DFT results

| formula | space group | case | theory | remark | result |
|---|---|---|---|---|---|
| the gas-phase reaction BiH3 + H2O → BiH2(OH) + H2 | - | - | r2SCAN-D4//PBE0-D3(BJ) | not checked against measurements | ΔH_rxn at 298 K 17.2 kJ mol⁻¹ |
| Σ25 (430)[001] symmetric tilt grain boundary in fcc Rh | - | - | r2SCAN + Landauer transport | this method missed its lab check; may not be converged | resistance–area product (RA) 0.187 fΩ m²; mean reflection coefficient for electrons 30.4 %; Landauer conductance per unit area 1.626 ×10¹⁵ S/m² |
| substrate-free HfO2 film 8 cation layers thick, cut parallel to the (110) plane of the cubic Fm-3m crystal | - | clean surface | r2SCAN+rVV10 | not checked against measurements; the film left that phase as it relaxed, and what it became depends on the search | cation sublattice layer spacing L1–L2 (L1 at the surface, both faces averaged) 1.236 Å; cation sublattice layer spacing L2–L3 (L1 at the surface, both faces averaged) 2.377 Å; cation sublattice layer spacing L3–L4 (L1 at the surface, both faces averaged) 1.432 Å; cation sublattice layer spacing L4–L5 (L1 at the surface, both faces averaged) 2.184 Å |
| underdense amorphous InGaZnO4 of density 5.24 g/cm³ | - | O atom (bonded to 1 In and 2 Ga at 1.81 to 2.15 Å), defect-free, melt-quenched sample 8 | LAK on r2SCAN geometries | such values missed their lab check; a learned potential made the glass | ¹⁷O C_Q 3.87 MHz |
| Al3Sc | No. 221 | interstitial chlorine | r2SCAN | a host atom left its site as it relaxed | defect relaxation volume (216-site supercell) 30.7 Å^3; minimum interatomic distance between the defect atom and Al 2.23 Å |
| the gas-phase dissociation OCH2CF3 → CF3 + HCHO | - | parent molecule: 2,2,2-trifluoroethoxyl radical | ωB97M-V//ωB97X-D3(BJ) | not checked against measurements | dissociation energy at 0 K 0.90 eV |
| amorphous Si3N4 with one added Sb atom | - | net charge -1, Fermi energy at midgap, cell average over ground-state sites | HSE06 on r2SCAN geometries | not checked against measurements; a learned potential made the glass; the guest binds to a flaw of the glass in some cells | E_sol (ref. free Sb atom) 1.34 eV |
| (10-14) MgCl2 surface | - | reaction Mg(OiPr)* + Cl* + iPrOH(g) → Mg(OiPr)2* + HCl(g) at a top Mg atom (originally bonded to 5 Cl), in-plane supercell area: 1.56 nm2 | rev-vdW-DF2//r2SCAN+rVV10 | not checked against measurements | reaction energy of the ligand uptake step 0.32 eV |
| Mo(C6H6)2/SiH4/H2 thermal ALD of MoSi2 (dosed in that order) on Si-terminated t-MoSi2(112) (t = tetragonal) | - | doses: 10 Pa for 2 s then 100 Pa for 10 s then 100 Pa for 10 s, with 5 s purges | a mean-field microkinetic model on optB88-vdW//rev-vdW-DF2 (worse than guessing on published processes) | this model missed its lab check; the model has no sink for the precursor's carbon, so any that stays limits growth; saturation is unsure, as dense layers rebuild the surface; no growth of MoSi2; that may be false, as this functional puts deposition too far uphill; the lack of growth may be false, as a ligand can't leave in the model | net growth per cycle (GPC) of Mo at 200 °C 0.00 atoms/nm²; net growth per cycle (GPC) of Si at 200 °C 0.00 atoms/nm² |
| wurtzite-type GaN | - | (0001) layer biaxially strained by +2% | r2SCAN | not checked against measurements | c-axis longitudinal acoustic velocity with piezoelectric stiffening 7.89 km/s |
| O-covered Ru(0001) (1.0 O atoms per nm² on the terrace) | - | etch step *RuO2 + *O → RuO3(g) (the Ru is an adatom, and takes O from the terrace), in-plane supercell area: 1.01 nm2 | r2SCAN+rVV10 | not checked against measurements | ΔE_rxn including desorption of the products 6.19 eV; reaction energy to the adsorbed products, before desorption 1.16 eV; desorption energy of the product molecule 5.03 eV; energy of reaction forming the adsorbed product, lowest-energy structure found 0.69 eV; energy to desorb the gaseous product from its lowest-energy adsorbed form found 5.50 eV |
| WOCl2 on tetragonal WSi2(112) with Si termination | - | - | r2SCAN+rVV10//rev-vdW-DF2 | the same calculation in rev-vdW-DF2 missed its lab check on binding energies; may be bound too weakly, as this method favours another spin; some starts fell apart, so it may be short-lived | ΔG_ads (harmonic approximation, 200 °C, 10 Pa) -2.89 eV; ΔG_ads (harmonic approximation, 300 °C, 10 Pa) -2.59 eV; ΔG_ads (harmonic approximation, 400 °C, 10 Pa) -2.29 eV |